Calculated properties

| Formula | Case | Method | Remark | Ground-state spin multiplicity |
|---|---|---|---|---|
| gaseous VOF⁻ | anion of: fluorooxovanadium | ωB97M-V//ωB97X-D3(BJ) | - | 4 |
| gaseous PtF2 | - | ωB97M-V//PBE0-D3(BJ) | spin-orbit coupling is treated only roughly | 3 |